DFT results

orthorhombic SnTl2TeS2(021) slab (space group #63) | r2SCAN+rVV10 | surface energy: 0.28 J/m2
Y5In2O2 (space group Imma), (001) surface | r2SCAN | surface energy: 0.98 J/m2